Calculated properties

C8H12F6N4O6S2Zn (P-1) by r2SCAN+SOC → SOC-induced valence-band spin splitting 0.00 meV, spin-splitting parameter α of the valence band 0.00 eV Å, conduction-band spin splitting 0.00 meV, coefficient α of the linear-in-k spin splitting in the conduction band 0.00 eV Å
Al1 In1 S3 (Cmc2_1, no. 36) by r2SCAN+SOC → SOC-induced valence-band spin splitting 11 meV, conduction-band spin splitting 0.00 meV
C3H9N3O2 (P2_12_12_1, no. 19) by r2SCAN+SOC → SOC-induced valence-band spin splitting 0.00 meV, conduction-band spin splitting 0.00 meV
Ca3 Se2 Te1 (P-3m1, no. 164) by r2SCAN+SOC → SOC-induced valence-band spin splitting 0.00 meV, spin-splitting parameter α of the valence band 0.00 eV Å, conduction-band spin splitting 0.00 meV, coefficient α of the linear-in-k spin splitting in the conduction band 0.00 eV Å
O12 Rb2 W3 Zr1 (R-3m, no. 166) by r2SCAN+SOC → SOC-induced valence-band spin splitting 0.00 meV, spin-splitting parameter α of the valence band 0.00 eV Å, conduction-band spin splitting 0.00 meV, coefficient α of the linear-in-k spin splitting in the conduction band 0.00 eV Å
F2 K5 O4 V1 (Amm2, no. 38) by r2SCAN+SOC → SOC-induced valence-band spin splitting 0.00 meV, conduction-band spin splitting 0.00 meV
In3Sb5O12 (I-43m) by r2SCAN+SOC → SOC-induced valence-band spin splitting 1 meV, conduction-band spin splitting 0.00 meV
Tl2SiS3 (C2/m) by r2SCAN+SOC → SOC-induced valence-band spin splitting 0.00 meV, spin-splitting parameter α of the valence band 0.00 eV Å, conduction-band spin splitting 0.00 meV, coefficient α of the linear-in-k spin splitting in the conduction band 0.00 eV Å
C28H16Cu2FeN12 (P-1, no. 2) by r2SCAN+SOC → SOC-induced valence-band spin splitting 0.00 meV, spin-splitting parameter α of the valence band 0.00 eV Å, conduction-band spin splitting 0.00 meV, coefficient α of the linear-in-k spin splitting in the conduction band 0.00 eV Å
Ga1 O3 Sc1 (P6_3/mmc, no. 194) by r2SCAN+SOC → SOC-induced valence-band spin splitting 0.00 meV, spin-splitting parameter α of the valence band 0.00 eV Å, conduction-band spin splitting 0.00 meV, coefficient α of the linear-in-k spin splitting in the conduction band 0.00 eV Å
Cu1 S4 Sc2 Tl1 (Cmcm, no. 63) by r2SCAN+SOC → SOC-induced valence-band spin splitting 0.00 meV, spin-splitting parameter α of the valence band 0.00 eV Å, conduction-band spin splitting 0.00 meV, coefficient α of the linear-in-k spin splitting in the conduction band 0.00 eV Å
K2GaB5O10·4H2O (C222_1, no. 20) by r2SCAN+SOC → SOC-induced valence-band spin splitting 0.00 meV, conduction-band spin splitting 0.00 meV
MgIn2S4 (magnesium thioindate) (P4_122, no. 91) by r2SCAN+SOC → SOC-induced valence-band spin splitting 0.00 meV, conduction-band spin splitting 0.00 meV
Mg3As2 (trimagnesium diarsenide) (R-3c, no. 167) by r2SCAN+SOC → SOC-induced valence-band spin splitting 0.00 meV, spin-splitting parameter α of the valence band 0.00 eV Å, conduction-band spin splitting 0.00 meV, coefficient α of the linear-in-k spin splitting in the conduction band 0.00 eV Å
C16H16N2O2S (P-1, no. 2) by r2SCAN+SOC → SOC-induced valence-band spin splitting 0.00 meV, spin-splitting parameter α of the valence band 0.00 eV Å, conduction-band spin splitting 0.00 meV, coefficient α of the linear-in-k spin splitting in the conduction band 0.00 eV Å
Na2BeSiO4 (P21/c) by r2SCAN+SOC → SOC-induced valence-band spin splitting 0.00 meV, spin-splitting parameter α of the valence band 0.00 eV Å, conduction-band spin splitting 0.00 meV, coefficient α of the linear-in-k spin splitting in the conduction band 0.00 eV Å
Mg2 O7 S2 (P-1, no. 2) by r2SCAN+SOC → SOC-induced valence-band spin splitting 0.00 meV, spin-splitting parameter α of the valence band 0.00 eV Å, conduction-band spin splitting 0.00 meV, coefficient α of the linear-in-k spin splitting in the conduction band 0.00 eV Å
Cl1 O2 Ra1 Sb1 (Cmcm, no. 63) by r2SCAN+SOC → SOC-induced valence-band spin splitting 0.00 meV, spin-splitting parameter α of the valence band 0.00 eV Å, conduction-band spin splitting 0.00 meV, coefficient α of the linear-in-k spin splitting in the conduction band 0.00 eV Å
ordered Rb1.5K0.5TlCl3 (C2/m, no. 12) by r2SCAN+SOC → SOC-induced valence-band spin splitting 0.00 meV, spin-splitting parameter α of the valence band 0.00 eV Å, conduction-band spin splitting 0.00 meV, coefficient α of the linear-in-k spin splitting in the conduction band 0.00 eV Å
K2 Np1 O5 Tl1 (Immm, no. 71) by r2SCAN+SOC → SOC-induced valence-band spin splitting 0.00 meV, spin-splitting parameter α of the valence band 0.00 eV Å, conduction-band spin splitting 0.00 meV, coefficient α of the linear-in-k spin splitting in the conduction band 0.00 eV Å
LiScO2 (lithium scandium oxide) (I4_1/amd, no. 141) by r2SCAN+SOC → SOC-induced valence-band spin splitting 0.00 meV, spin-splitting parameter α of the valence band 0.00 eV Å, conduction-band spin splitting 0.00 meV, coefficient α of the linear-in-k spin splitting in the conduction band 0.00 eV Å
NZP-type RbZr2(AsO4)3 by r2SCAN+SOC → SOC-induced valence-band spin splitting 0.00 meV, spin-splitting parameter α of the valence band 0.00 eV Å, conduction-band spin splitting 0.00 meV, coefficient α of the linear-in-k spin splitting in the conduction band 0.00 eV Å
Be2 F8 Rb3 Tl1 (P-3m1, no. 164) by r2SCAN+SOC → SOC-induced valence-band spin splitting 0.00 meV, spin-splitting parameter α of the valence band 0.00 eV Å, conduction-band spin splitting 0.00 meV, coefficient α of the linear-in-k spin splitting in the conduction band 0.00 eV Å
F1 Nb3 O7 (Cmmm, no. 65) by r2SCAN+SOC → SOC-induced valence-band spin splitting 0.00 meV, spin-splitting parameter α of the valence band 0.00 eV Å, conduction-band spin splitting 0.00 meV, coefficient α of the linear-in-k spin splitting in the conduction band 0.00 eV Å
At2 Ge1 La2 (P-3m1, no. 164) by r2SCAN+SOC → SOC-induced valence-band spin splitting 0.00 meV, spin-splitting parameter α of the valence band 0.00 eV Å, conduction-band spin splitting 0.00 meV, coefficient α of the linear-in-k spin splitting in the conduction band 0.00 eV Å
TlP5 (thallium pentaphosphide) (Pmc2_1, no. 26) by r2SCAN+SOC → SOC-induced valence-band spin splitting 4 meV, conduction-band spin splitting 38 meV, coefficient α of the linear-in-k spin splitting in the conduction band 0.55 eV Å
HfTe4Cl6 (P-1) by r2SCAN+SOC → SOC-induced valence-band spin splitting 0.00 meV, spin-splitting parameter α of the valence band 0.00 eV Å, conduction-band spin splitting 0.00 meV, coefficient α of the linear-in-k spin splitting in the conduction band 0.00 eV Å
C9H12N2O7S (P-1) by r2SCAN+SOC → SOC-induced valence-band spin splitting 0.00 meV, spin-splitting parameter α of the valence band 0.00 eV Å, conduction-band spin splitting 0.00 meV, coefficient α of the linear-in-k spin splitting in the conduction band 0.00 eV Å
Ta2O5 (tantalum(V) oxide) (Pmmn, no. 59) by r2SCAN+SOC → SOC-induced valence-band spin splitting 0.00 meV, spin-splitting parameter α of the valence band 0.00 eV Å, conduction-band spin splitting 0.00 meV, coefficient α of the linear-in-k spin splitting in the conduction band 0.00 eV Å
C3H6AgClN4 (Pnma, no. 62) by r2SCAN+SOC → SOC-induced valence-band spin splitting 0.00 meV, spin-splitting parameter α of the valence band 0.00 eV Å, conduction-band spin splitting 0.00 meV, coefficient α of the linear-in-k spin splitting in the conduction band 0.00 eV Å
CdAl2SiO6 (C2/c) by r2SCAN+SOC → SOC-induced valence-band spin splitting 0.00 meV, spin-splitting parameter α of the valence band 0.00 eV Å, conduction-band spin splitting 0.00 meV, coefficient α of the linear-in-k spin splitting in the conduction band 0.00 eV Å
Ag1 K1 Se3 Zr1 (P2_1/m, no. 11) by r2SCAN+SOC → SOC-induced valence-band spin splitting 0.00 meV, spin-splitting parameter α of the valence band 0.00 eV Å, conduction-band spin splitting 0.00 meV, coefficient α of the linear-in-k spin splitting in the conduction band 0.00 eV Å